Relaxed structures from a DFT study of the reaction O-Si(SiCl3)Cl2* + glycol → O-Si(SiCl3)Cl(OCH2CH2OH)* + HCl (co-reactant's ligand exchange; following O-H* + Si2Cl6 → O-Si(SiCl3)Cl2* + HCl; the grafted Si is bonded to one O of the surface; SiCl3 = trichlorosilyl) on α-cristobalite SiO2(101) with 4.9 single silanols per nm²

They can include metastable forms, forms that only their symmetry keeps from distorting, and reference structures, such as a clean host or a free molecule. Many lattices were held, and may come from another functional. Learned potentials proposed many of the starting structures, and made any amorphous part.

A slab (2 C, 5 Cl, 21 H, 66 O and 34 Si atoms), relaxed in r2SCAN+rVV10 with the first 40 atoms held:
128
Lattice="12.8567 0 0 -2.0524 12.6918 0 0 0 25" pbc="T T F"
H 7.08 2.814 6
H 3.353 5.987 6
H -0.375 9.16 6
H 8.755 12.333 6
H 1.73 0.184 6.474
H 10.859 3.357 6.474
H 7.132 6.53 6.474
H 3.405 9.703 6.474
O 5.86 1.102 7.332
O 2.133 4.275 7.332
O 11.262 7.448 7.332
O 7.535 10.621 7.332
Si 6.589 2.542 7.355
Si 2.862 5.715 7.355
Si -0.866 8.888 7.355
Si 8.264 12.061 7.355
Si 2.254 0.294 7.843
O 9.266 0.518 7.774
Si 11.383 3.467 7.843
O 5.539 3.691 7.774
Si 7.656 6.64 7.843
O 1.812 6.864 7.774
Si 3.929 9.813 7.843
O 10.942 10.037 7.774
O 0 2.816 7.898
O 9.129 5.989 7.898
O 5.402 9.162 7.898
O 1.675 12.335 7.898
Si 5.232 0.017 8.345
O 2.383 1.84 8.29
Si 1.505 3.19 8.345
O 11.512 5.013 8.29
Si 10.634 6.363 8.345
O 7.785 8.186 8.29
Si 6.907 9.536 8.345
O 4.058 11.358 8.29
O 7.806 2.577 8.414
O 4.078 5.75 8.414
O 0.351 8.923 8.414
O 9.48 12.096 8.414
Si 9.106 1.722 8.844
O 10.41 2.674 8.866
Si 5.38 4.893 8.85
O 6.68 5.851 8.865
Si 1.65 8.064 8.854
O 2.953 9.021 8.867
Si 10.776 11.238 8.851
O -0.772 12.188 8.869
O 5.232 0.623 9.848
O 1.549 3.82 9.828
O 10.681 7.017 9.818
O 6.931 10.166 9.83
O 8.898 1.151 10.337
O 5.212 4.302 10.343
O 10.534 10.667 10.342
O 1.458 7.488 10.353
O 9.243 5.332 11.208
Si 4.607 0.409 11.321
O 0.134 2.141 11.263
Si 0.91 3.562 11.282
Si 10.02 6.752 11.26
O 5.464 8.542 11.286
Si 6.28 9.939 11.285
O 1.751 11.692 11.345
O -0.127 4.76 11.605
O 8.991 7.945 11.605
O 5.293 11.175 11.611
O 3.619 1.631 11.685
Si 9.452 1.364 11.841
Si 5.725 4.537 11.862
Si 1.953 7.667 11.885
Si 11.052 10.835 11.865
O 10.908 0.699 12.002
O -0.336 10.18 12
O 7.194 3.909 12.104
O 3.425 7.048 12.1
O 9.599 2.926 12.227
O 5.846 6.109 12.202
Si 8.74 4.289 12.347
O 2.059 9.232 12.291
O -1.64 12.389 12.281
O 5.793 0.416 12.428
Si 12.438 1.082 12.36
O 2.07 3.605 12.404
O 11.18 6.754 12.39
Si 4.963 7.451 12.381
O 7.448 9.936 12.402
Si 1.177 10.581 12.372
Si -0.361 5.881 12.749
Si 5.105 12.306 12.748
O 8.409 0.623 12.826
Si 3.409 2.791 12.807
O 4.686 3.785 12.84
O 0.911 6.88 12.845
Si 8.758 9.058 12.761
O 10.031 10.054 12.845
O -0.262 1.778 13.819
O 8.956 4.975 13.813
O 5.103 8.041 13.885
O 1.236 11.172 13.896
H 9.859 4.926 14.162
O -0.706 5.156 14.168
H 5.996 8.207 14.218
O 8.427 8.323 14.174
O 4.969 11.587 14.183
O 3.126 2.184 14.277
H -0.326 4.279 14.31
H 8.716 7.407 14.269
H 0.19 1.247 14.494
H 1.968 10.843 14.47
H 3.861 1.916 14.836
H -0.022 11.749 14.839
O 3.19 10.23 15.454
Cl 6.801 1.995 15.709
H 1.951 8.631 15.749
Si 4.546 11.129 15.658
Cl -1.002 12.075 15.675
C 2.709 9.182 16.312
H 3.539 8.509 16.544
Cl 6.05 10.049 16.493
Si 6.178 0.405 16.846
Cl 4.155 0.674 17.104
H 1.304 10.461 17.309
C 2.124 9.777 17.563
H 1.735 8.974 18.203
O 3.19 10.476 18.207
Cl 7.087 0.513 18.666
H 2.826 11.04 18.898

A slab (2 C, 5 Cl, 21 H, 66 O and 34 Si atoms), relaxed in r2SCAN+rVV10 with the first 40 atoms held:
128
Lattice="12.8567 0 0 -2.0524 12.6918 0 0 0 25" pbc="T T F"
H 7.08 2.814 6
H 3.353 5.987 6
H -0.375 9.16 6
H 8.755 12.333 6
H 1.73 0.184 6.474
H 10.859 3.357 6.474
H 7.132 6.53 6.474
H 3.405 9.703 6.474
O 5.86 1.102 7.332
O 2.133 4.275 7.332
O 11.262 7.448 7.332
O 7.535 10.621 7.332
Si 6.589 2.542 7.355
Si 2.862 5.715 7.355
Si -0.866 8.888 7.355
Si 8.264 12.061 7.355
Si 2.254 0.294 7.843
O 9.266 0.518 7.774
Si 11.383 3.467 7.843
O 5.539 3.691 7.774
Si 7.656 6.64 7.843
O 1.812 6.864 7.774
Si 3.929 9.813 7.843
O 10.942 10.037 7.774
O 0 2.816 7.898
O 9.129 5.989 7.898
O 5.402 9.162 7.898
O 1.675 12.335 7.898
Si 5.232 0.017 8.345
O 2.383 1.84 8.29
Si 1.505 3.19 8.345
O 11.512 5.013 8.29
Si 10.634 6.363 8.345
O 7.785 8.186 8.29
Si 6.907 9.536 8.345
O 4.058 11.358 8.29
O 7.806 2.577 8.414
O 4.078 5.75 8.414
O 0.351 8.923 8.414
O 9.48 12.096 8.414
Si 1.649 8.063 8.843
Si 9.109 1.722 8.854
O 10.41 2.678 8.866
Si 5.375 4.892 8.85
O 6.681 5.845 8.867
O 2.95 9.023 8.869
Si 10.78 11.24 8.852
O -0.77 12.191 8.867
O 5.223 0.641 9.831
O 1.54 3.861 9.809
O 10.689 6.99 9.83
O 6.923 10.156 9.838
O 5.16 4.306 10.34
O 1.435 7.449 10.318
O 8.947 1.168 10.364
O 10.586 10.678 10.354
O 0.215 2.138 11.244
Si 4.653 0.465 11.323
Si 0.922 3.595 11.269
O 9.246 5.366 11.296
Si 10.066 6.763 11.297
Si 6.325 9.945 11.323
O 5.531 8.538 11.37
O 1.823 11.738 11.45
O -0.144 4.751 11.636
O 9.065 7.985 11.62
O 3.632 1.658 11.677
O 5.322 11.169 11.661
Si 5.72 4.512 11.845
Si 1.998 7.624 11.821
Si 9.491 1.378 11.879
Si -1.734 10.86 11.871
O 7.181 3.837 11.978
O 3.464 6.977 11.967
O -0.26 10.205 12.022
O 10.969 0.765 12.069
O 5.88 6.075 12.214
O 2.144 9.198 12.179
O 9.585 2.939 12.292
O -1.57 12.416 12.282
O 5.889 0.539 12.354
Si 12.512 1.113 12.372
O 2.105 3.673 12.363
Si 8.688 4.283 12.353
O 11.233 6.755 12.415
Si 4.969 7.404 12.384
O 7.52 9.963 12.411
Si 1.275 10.533 12.364
Si 3.404 2.818 12.794
Si -0.302 5.889 12.787
O 0.966 6.898 12.825
Si 8.833 9.091 12.785
Si 5.123 12.34 12.762
O 8.483 0.587 12.858
O 4.708 3.771 12.868
O 10.103 10.097 12.861
O -0.181 1.799 13.84
O 8.8 5.002 13.814
O 4.933 7.918 13.916
O 1.487 10.875 13.968
H 0.722 1.874 14.183
O 2.998 2.189 14.23
O 8.566 8.359 14.205
O 4.815 11.687 14.186
H -0.682 4.297 14.301
O -0.425 5.225 14.256
H 8.806 7.427 14.27
H 5.678 8.393 14.307
H 1.411 11.776 14.329
H 8.62 4.454 14.585
H 3.658 1.721 14.771
H 2.658 10.38 14.784
O 3.428 10.098 15.41
Cl 7.184 2.353 15.476
Si 4.634 11.413 15.784
Cl 4.616 0.159 15.961
H 2.081 8.718 16.149
Cl 6.205 10.033 16.131
C 2.996 9.219 16.468
Cl 9.725 0.645 16.619
Si 7.684 0.699 16.606
H 3.794 8.49 16.606
H 1.894 10.704 17.592
C 2.79 10.088 17.686
O 3.955 10.949 17.699
H 3.747 11.798 18.13
Cl 7.069 1.104 18.549
H 2.77 9.501 18.606

A slab (2 C, 5 Cl, 21 H, 66 O and 34 Si atoms), relaxed in r2SCAN+rVV10 with the first 40 atoms held:
128
Lattice="12.8567 0 0 -2.0524 12.6918 0 0 0 25" pbc="T T F"
H 7.08 2.814 6
H 3.353 5.987 6
H -0.375 9.16 6
H 8.755 12.333 6
H 1.73 0.184 6.474
H 10.859 3.357 6.474
H 7.132 6.53 6.474
H 3.405 9.703 6.474
O 5.86 1.102 7.332
O 2.133 4.275 7.332
O 11.262 7.448 7.332
O 7.535 10.621 7.332
Si 6.589 2.542 7.355
Si 2.862 5.715 7.355
Si -0.866 8.888 7.355
Si 8.264 12.061 7.355
Si 2.254 0.294 7.843
O 9.266 0.518 7.774
Si 11.383 3.467 7.843
O 5.539 3.691 7.774
Si 7.656 6.64 7.843
O 1.812 6.864 7.774
Si 3.929 9.813 7.843
O 10.942 10.037 7.774
O 0 2.816 7.898
O 9.129 5.989 7.898
O 5.402 9.162 7.898
O 1.675 12.335 7.898
Si 5.232 0.017 8.345
O 2.383 1.84 8.29
Si 1.505 3.19 8.345
O 11.512 5.013 8.29
Si 10.634 6.363 8.345
O 7.785 8.186 8.29
Si 6.907 9.536 8.345
O 4.058 11.358 8.29
O 7.806 2.577 8.414
O 4.078 5.75 8.414
O 0.351 8.923 8.414
O 9.48 12.096 8.414
Si 9.11 1.722 8.849
Si 1.651 8.065 8.842
O 10.409 2.678 8.865
Si 5.379 4.893 8.854
O 6.679 5.851 8.865
O 2.953 9.021 8.867
Si 10.777 11.235 8.852
O -0.775 12.191 8.866
O 5.257 0.64 9.833
O 1.501 3.827 9.833
O 10.671 7.026 9.812
O 6.912 10.18 9.827
O 1.467 7.439 10.32
O 10.557 10.639 10.335
O 8.94 1.151 10.351
O 5.201 4.323 10.357
O 9.219 5.358 11.208
Si 4.585 0.449 11.285
O 0.13 2.181 11.337
Si 0.883 3.614 11.311
Si 10.004 6.774 11.252
O 5.485 8.548 11.3
Si 6.279 9.96 11.291
O 1.68 11.771 11.308
O 3.626 1.705 11.597
O 8.975 7.973 11.588
O 5.265 11.168 11.644
O -0.136 4.819 11.667
Si 1.969 7.716 11.829
Si 9.454 1.385 11.871
Si 5.71 4.543 11.881
Si 11.085 10.833 11.856
O -0.306 10.181 12.024
O 10.904 0.733 12.119
O 7.183 3.927 12.107
O 3.423 7.067 12.11
O 2.12 9.292 12.108
O 9.581 2.951 12.238
O 5.833 6.114 12.243
O -1.629 12.398 12.214
Si 1.219 10.616 12.35
O 5.758 0.446 12.406
Si 12.456 1.083 12.413
O 2.079 3.675 12.401
Si 8.728 4.315 12.353
O 11.161 6.789 12.378
Si 4.96 7.46 12.378
O 7.456 9.977 12.397
Si 8.763 9.086 12.748
Si 5.06 12.332 12.743
O 8.37 0.645 12.82
Si 3.389 2.804 12.766
Si -0.357 5.974 12.787
O 0.915 6.995 12.827
O 10.048 10.065 12.838
O 4.673 3.788 12.864
O 8.952 5.019 13.808
O -0.233 1.64 13.922
O 5.083 8.077 13.891
O 1.441 11.156 13.856
H 0.663 1.814 14.237
O 3.043 2.082 14.18
H 9.808 4.868 14.231
H 5.974 8.277 14.216
O 8.405 8.352 14.156
O 4.897 11.649 14.209
O -0.599 5.362 14.26
H 8.734 7.452 14.277
H 3.557 1.313 14.452
H 1.876 10.509 14.45
H 1.717 6.824 14.731
H 3.602 8.793 14.727
H 0.069 5.613 14.936
O 2.727 9.002 15.103
Cl 6.879 2.686 15.336
O 1.501 6.459 15.604
Cl 9.968 1.476 15.665
Si 4.995 11.941 15.789
H 0.51 8.18 16.234
Si 8.043 1.3 16.278
C 2.631 8.438 16.417
C 1.394 7.576 16.486
H 3.521 7.835 16.628
Cl 3.118 12.106 16.588
Cl 5.949 10.364 16.659
H 2.569 9.246 17.157
H 1.267 7.175 17.494
Cl 7.956 1.599 18.291

A slab (2 C, 5 Cl, 21 H, 66 O and 34 Si atoms), relaxed in r2SCAN+rVV10 with the first 40 atoms held:
128
Lattice="12.8567 0 0 -2.0524 12.6918 0 0 0 25" pbc="T T F"
H 7.08 2.814 6
H 3.353 5.987 6
H -0.375 9.16 6
H 8.755 12.333 6
H 1.73 0.184 6.474
H 10.859 3.357 6.474
H 7.132 6.53 6.474
H 3.405 9.703 6.474
O 5.86 1.102 7.332
O 2.133 4.275 7.332
O 11.262 7.448 7.332
O 7.535 10.621 7.332
Si 6.589 2.542 7.355
Si 2.862 5.715 7.355
Si -0.866 8.888 7.355
Si 8.264 12.061 7.355
Si 2.254 0.294 7.843
O 9.266 0.518 7.774
Si 11.383 3.467 7.843
O 5.539 3.691 7.774
Si 7.656 6.64 7.843
O 1.812 6.864 7.774
Si 3.929 9.813 7.843
O 10.942 10.037 7.774
O 0 2.816 7.898
O 9.129 5.989 7.898
O 5.402 9.162 7.898
O 1.675 12.335 7.898
Si 5.232 0.017 8.345
O 2.383 1.84 8.29
Si 1.505 3.19 8.345
O 11.512 5.013 8.29
Si 10.634 6.363 8.345
O 7.785 8.186 8.29
Si 6.907 9.536 8.345
O 4.058 11.358 8.29
O 7.806 2.577 8.414
O 4.078 5.75 8.414
O 0.351 8.923 8.414
O 9.48 12.096 8.414
Si 9.109 1.722 8.85
Si 1.652 8.066 8.842
O 10.409 2.678 8.866
Si 5.373 4.892 8.851
O 6.681 5.843 8.867
O 2.954 9.023 8.867
Si 10.779 11.237 8.854
O -0.774 12.191 8.866
O 5.269 0.643 9.831
O 1.529 3.833 9.825
O 10.691 6.982 9.835
O 6.901 10.162 9.839
O 5.136 4.319 10.343
O 1.46 7.456 10.319
O 10.561 10.661 10.347
O 8.941 1.159 10.355
O 0.147 2.121 11.243
O 9.199 5.338 11.231
Si 4.603 0.39 11.277
Si 0.892 3.559 11.278
Si 10.027 6.729 11.28
O 5.536 8.474 11.315
Si 6.298 9.902 11.312
O 1.744 11.685 11.253
O 3.598 1.606 11.612
O -0.157 4.733 11.644
O 9.027 7.95 11.606
O 5.27 11.09 11.707
Si 1.97 7.679 11.836
Si 9.441 1.379 11.88
Si 5.664 4.484 11.863
Si 11.099 10.831 11.868
O 7.134 3.828 11.992
O -0.289 10.188 12.016
O 10.906 0.757 12.125
O 3.427 7.02 12.052
O 2.12 9.242 12.189
O 9.534 2.939 12.291
Si 8.645 4.288 12.327
O 5.813 6.037 12.286
Si 1.243 10.593 12.35
O -1.633 12.392 12.271
O 5.772 0.4 12.4
Si 12.464 1.09 12.38
O 2.064 3.598 12.393
O 11.159 6.682 12.435
Si 4.954 7.403 12.389
O 7.489 9.937 12.404
O 8.379 0.602 12.819
Si 3.368 2.72 12.765
Si -0.324 5.89 12.77
O 0.894 6.944 12.783
Si 8.8 9.059 12.766
Si 5.068 12.288 12.768
O 4.654 3.699 12.853
O 10.075 10.051 12.851
O -0.186 1.772 13.845
O 8.786 5.058 13.76
O 1.449 11.203 13.829
O 5.035 8.039 13.889
H 0.726 1.797 14.174
O 3.005 2.006 14.182
H 5.913 8.237 14.243
O 8.47 8.322 14.177
O -0.325 5.266 14.27
H 8.792 7.416 14.272
O 4.901 11.673 14.263
H 3.454 1.182 14.41
H -0.655 4.368 14.384
H 2.008 10.633 14.417
H 8.475 4.569 14.531
H 3.562 8.904 14.832
H 1.662 6.129 15
H 0.727 8.167 15.243
Cl 6.965 2.832 15.341
O 2.993 9.548 15.292
O 2.253 6.759 15.431
Cl 9.996 1.486 15.634
Si 4.906 12.051 15.826
C 1.449 7.789 15.983
Si 8.071 1.363 16.276
C 2.367 8.906 16.407
Cl 3.029 12.47 16.523
H 0.888 7.433 16.861
H 1.799 9.682 16.927
Cl 5.762 10.55 16.892
H 3.136 8.519 17.088
Cl 8.025 1.714 18.28

A slab (2 C, 5 Cl, 21 H, 66 O and 34 Si atoms), relaxed in r2SCAN+rVV10 with the first 40 atoms held:
128
Lattice="12.8567 0 0 -2.0524 12.6918 0 0 0 25" pbc="T T F"
H 7.08 2.814 6
H 3.353 5.987 6
H -0.375 9.16 6
H 8.755 12.333 6
H 1.73 0.184 6.474
H 10.859 3.357 6.474
H 7.132 6.53 6.474
H 3.405 9.703 6.474
O 5.86 1.102 7.332
O 2.133 4.275 7.332
O 11.262 7.448 7.332
O 7.535 10.621 7.332
Si 6.589 2.542 7.355
Si 2.862 5.715 7.355
Si -0.866 8.888 7.355
Si 8.264 12.061 7.355
Si 2.254 0.294 7.843
O 9.266 0.518 7.774
Si 11.383 3.467 7.843
O 5.539 3.691 7.774
Si 7.656 6.64 7.843
O 1.812 6.864 7.774
Si 3.929 9.813 7.843
O 10.942 10.037 7.774
O 0 2.816 7.898
O 9.129 5.989 7.898
O 5.402 9.162 7.898
O 1.675 12.335 7.898
Si 5.232 0.017 8.345
O 2.383 1.84 8.29
Si 1.505 3.19 8.345
O 11.512 5.013 8.29
Si 10.634 6.363 8.345
O 7.785 8.186 8.29
Si 6.907 9.536 8.345
O 4.058 11.358 8.29
O 7.806 2.577 8.414
O 4.078 5.75 8.414
O 0.351 8.923 8.414
O 9.48 12.096 8.414
Si 9.109 1.722 8.85
Si 5.373 4.892 8.85
Si 1.654 8.068 8.84
O 10.409 2.678 8.866
O 6.68 5.844 8.867
O 2.955 9.024 8.867
Si 10.779 11.237 8.856
O -0.773 12.19 8.866
O 5.268 0.635 9.835
O 1.52 3.836 9.825
O 10.691 6.984 9.833
O 6.899 10.165 9.837
O 5.136 4.313 10.339
O 1.469 7.455 10.316
O 8.94 1.157 10.354
O 10.566 10.661 10.351
O 0.169 2.091 11.23
O 9.208 5.328 11.226
Si 4.611 0.374 11.283
Si 0.894 3.539 11.28
Si 10.033 6.722 11.279
O 5.54 8.471 11.309
Si 6.301 9.903 11.312
O 1.765 11.66 11.262
O 3.6 1.585 11.622
O 9.025 7.936 11.609
O -0.176 4.687 11.672
O 5.27 11.082 11.722
Si 1.969 7.659 11.836
Si 9.448 1.374 11.877
Si 5.671 4.472 11.856
Si 11.102 10.82 11.874
O 7.142 3.819 11.981
O -0.283 10.182 12.022
O 10.914 0.75 12.112
O 3.436 7.018 12.067
O 2.11 9.217 12.221
O 9.542 2.933 12.289
Si 8.652 4.281 12.322
O 5.821 6.028 12.276
O -1.632 12.377 12.289
O 5.782 0.396 12.404
Si 12.47 1.079 12.377
O 2.074 3.587 12.384
O 11.17 6.679 12.426
Si 4.969 7.395 12.379
O 7.495 9.934 12.398
Si 1.248 10.58 12.365
O 8.39 0.595 12.819
Si 3.374 2.708 12.767
O 4.661 3.69 12.848
Si -0.331 5.861 12.781
O 0.909 6.886 12.765
Si 8.8 9.048 12.766
Si 5.077 12.286 12.779
O 10.081 10.031 12.851
O -0.189 1.78 13.833
O 8.787 5.053 13.754
O 1.451 11.204 13.839
O 5.071 8.024 13.887
H 0.717 1.803 14.176
O 3.012 2.009 14.189
H 5.962 8.186 14.23
O 8.445 8.315 14.174
O -0.387 5.258 14.289
H 8.798 7.425 14.296
O 4.912 11.682 14.278
H 3.459 1.188 14.428
H 12.15 4.354 14.389
H 2.033 10.671 14.436
H 8.486 4.559 14.527
H 3.755 9.124 14.757
H 2.332 7.168 14.873
H 0.932 8.257 14.987
Cl 6.966 2.842 15.341
O 3.131 9.639 15.301
Cl 10.006 1.518 15.616
C 1.699 7.731 15.577
Si 4.932 12.062 15.845
H 0.578 6.233 16.045
Si 8.088 1.382 16.277
C 2.557 8.759 16.278
O 1.115 6.87 16.535
Cl 3.066 12.479 16.568
H 3.345 8.276 16.867
H 1.958 9.381 16.947
Cl 5.831 10.578 16.898
Cl 8.057 1.744 18.277

A slab (2 C, 5 Cl, 21 H, 66 O and 34 Si atoms), relaxed in r2SCAN+rVV10 with the first 40 atoms held:
128
Lattice="12.8567 0 0 -2.0524 12.6918 0 0 0 25" pbc="T T F"
H 7.08 2.814 6
H 3.353 5.987 6
H -0.375 9.16 6
H 8.755 12.333 6
H 1.73 0.184 6.474
H 10.859 3.357 6.474
H 7.132 6.53 6.474
H 3.405 9.703 6.474
O 5.86 1.102 7.332
O 2.133 4.275 7.332
O 11.262 7.448 7.332
O 7.535 10.621 7.332
Si 6.589 2.542 7.355
Si 2.862 5.715 7.355
Si -0.866 8.888 7.355
Si 8.264 12.061 7.355
Si 2.254 0.294 7.843
O 9.266 0.518 7.774
Si 11.383 3.467 7.843
O 5.539 3.691 7.774
Si 7.656 6.64 7.843
O 1.812 6.864 7.774
Si 3.929 9.813 7.843
O 10.942 10.037 7.774
O 0 2.816 7.898
O 9.129 5.989 7.898
O 5.402 9.162 7.898
O 1.675 12.335 7.898
Si 5.232 0.017 8.345
O 2.383 1.84 8.29
Si 1.505 3.19 8.345
O 11.512 5.013 8.29
Si 10.634 6.363 8.345
O 7.785 8.186 8.29
Si 6.907 9.536 8.345
O 4.058 11.358 8.29
O 7.806 2.577 8.414
O 4.078 5.75 8.414
O 0.351 8.923 8.414
O 9.48 12.096 8.414
Si 10.774 11.235 8.845
Si 9.113 1.722 8.853
O 10.41 2.681 8.865
Si 5.377 4.892 8.851
O 6.68 5.847 8.865
Si 1.652 8.065 8.852
O 2.953 9.024 8.866
O -0.776 12.189 8.87
O 5.229 0.638 9.842
O 1.512 3.844 9.817
O 10.695 7.019 9.814
O 6.91 10.175 9.831
O 5.176 4.301 10.34
O 1.475 7.473 10.344
O 10.515 10.631 10.318
O 8.989 1.153 10.363
O 9.211 5.359 11.183
Si 10.007 6.767 11.244
Si 4.593 0.416 11.311
O 0.164 2.17 11.322
Si 0.892 3.62 11.282
O 5.476 8.541 11.297
Si 6.283 9.941 11.299
O 1.741 11.703 11.321
O -0.153 4.798 11.634
O 8.984 7.972 11.559
O 3.603 1.638 11.686
O 5.296 11.17 11.669
Si 11.062 10.796 11.828
Si 9.482 1.408 11.888
Si 5.703 4.53 11.856
Si 1.973 7.693 11.871
O -0.328 10.139 11.947
O 7.177 3.899 12.046
O 3.434 7.057 12.113
O 10.939 0.782 12.202
O 9.592 2.977 12.242
O 5.84 6.097 12.203
O 2.094 9.262 12.227
O -1.628 12.361 12.201
Si 8.705 4.324 12.325
O 5.779 0.422 12.418
Si 12.511 1.075 12.402
O 2.088 3.697 12.362
O 11.147 6.771 12.391
Si 4.974 7.451 12.396
O 7.466 9.949 12.4
Si 1.176 10.581 12.352
Si 8.767 9.054 12.747
O 8.399 0.663 12.831
Si 3.378 2.812 12.791
Si -0.37 5.949 12.761
O 0.91 6.933 12.827
O 10.047 10.047 12.84
Si 5.094 12.335 12.764
O 4.682 3.767 12.853
O 8.881 5.052 13.777
O 0.004 1.596 13.916
O 5.14 8.035 13.896
O 1.249 11.145 13.866
H 0.923 1.905 14.038
O 8.454 8.277 14.139
O 2.933 2.223 14.228
O -0.697 5.295 14.214
H 8.719 7.349 14.192
H 6.037 8.17 14.228
H 9.69 4.84 14.26
H 0.423 11.462 14.32
O 4.951 11.707 14.258
H 3.478 1.566 14.743
H -0.006 4.792 14.653
H 0.687 0.003 14.907
H 2.136 12.337 14.903
Cl 6.679 2.652 15.229
O -0.691 12.139 15.331
O 4.164 0.337 15.595
Cl 9.923 2.083 15.634
Cl 7.492 11.018 15.725
Si 5.663 11.918 15.694
Si 8.043 1.496 16.195
H 1.728 1.22 16.358
C 1.875 0.14 16.477
H 1.436 11.437 16.736
C 1.291 12.52 16.655
Cl 4.502 11.039 17.114
H -0.717 12.505 17.375
H 3.691 0.288 17.584
Cl 7.869 1.789 18.206

A slab (5 Cl, 15 H, 64 O and 34 Si atoms), relaxed in r2SCAN+rVV10 with the first 40 atoms held:
118
Lattice="12.8567 0 0 -2.0524 12.6918 0 0 0 25" pbc="T T F"
H 7.08 2.814 6
H 3.353 5.987 6
H -0.375 9.16 6
H 8.755 12.333 6
H 1.73 0.184 6.474
H 10.859 3.357 6.474
H 7.132 6.53 6.474
H 3.405 9.703 6.474
O 5.86 1.102 7.332
O 2.133 4.275 7.332
O 11.262 7.448 7.332
O 7.535 10.621 7.332
Si 6.589 2.542 7.355
Si 2.862 5.715 7.355
Si -0.866 8.888 7.355
Si 8.264 12.061 7.355
Si 2.254 0.294 7.843
O 9.266 0.518 7.774
Si 11.383 3.467 7.843
O 5.539 3.691 7.774
Si 7.656 6.64 7.843
O 1.812 6.864 7.774
Si 3.929 9.813 7.843
O 10.942 10.037 7.774
O 0 2.816 7.898
O 9.129 5.989 7.898
O 5.402 9.162 7.898
O 1.675 12.335 7.898
Si 5.232 0.017 8.345
O 2.383 1.84 8.29
Si 1.505 3.19 8.345
O 11.512 5.013 8.29
Si 10.634 6.363 8.345
O 7.785 8.186 8.29
Si 6.907 9.536 8.345
O 4.058 11.358 8.29
O 7.806 2.577 8.414
O 4.078 5.75 8.414
O 0.351 8.923 8.414
O 9.48 12.096 8.414
Si 9.107 1.722 8.846
Si 5.375 4.893 8.846
O 10.409 2.677 8.869
O 6.682 5.843 8.869
Si 1.652 8.066 8.856
O 2.956 9.022 8.866
Si 10.777 11.238 8.85
O -0.773 12.19 8.868
O 5.274 0.643 9.831
O 1.535 3.815 9.836
O 10.675 6.983 9.834
O 6.932 10.169 9.831
O 8.916 1.144 10.342
O 5.149 4.3 10.331
O 10.536 10.67 10.342
O 1.472 7.503 10.357
Si 4.618 0.374 11.276
O 0.123 2.12 11.253
Si 0.893 3.546 11.291
O 9.242 5.334 11.29
Si 10.052 6.738 11.299
O 5.559 8.475 11.287
Si 6.313 9.903 11.295
O 1.771 11.661 11.252
O 3.601 1.581 11.618
O 9.038 7.947 11.64
O -0.122 4.742 11.663
O 5.277 11.095 11.651
Si 5.698 4.49 11.838
Si 9.44 1.342 11.858
Si 1.987 7.694 11.885
Si 11.093 10.833 11.853
O 7.161 3.819 11.983
O -0.3 10.171 11.958
O 10.898 0.688 12.063
O 3.46 7.062 12.071
O 5.843 6.041 12.24
O 9.558 2.899 12.271
Si 8.676 4.252 12.343
O 2.088 9.252 12.302
O -1.612 12.393 12.268
O 5.781 0.382 12.403
Si 12.436 1.066 12.363
O 2.061 3.519 12.417
O 11.215 6.724 12.417
Si 4.999 7.418 12.39
O 7.49 9.946 12.402
Si 1.209 10.601 12.355
Si 5.078 12.259 12.746
O 8.385 0.579 12.818
Si 3.415 2.713 12.757
O 4.68 3.714 12.835
Si -0.299 5.893 12.802
O 0.958 6.899 12.838
Si 8.803 9.077 12.778
O 10.077 10.07 12.852
O 12.541 1.725 13.847
O 8.812 4.948 13.813
O 1.329 11.226 13.843
O 5.137 8.019 13.885
H 1.099 12.15 13.992
H 0.564 1.886 14.208
O 3.195 1.959 14.191
H 6.022 8.204 14.225
O 8.464 8.376 14.205
O 4.922 11.597 14.215
O -0.414 5.248 14.281
H 11.836 4.51 14.391
H 8.883 7.526 14.382
H 8.469 4.442 14.557
H 3.841 2.121 14.884
Cl 6.748 2.58 15.297
Cl 9.882 1.599 15.699
Si 5.148 11.783 15.793
Si 7.971 1.24 16.294
Cl 6.482 10.411 16.463
Cl 3.375 11.576 16.757
Cl 7.81 1.612 18.286
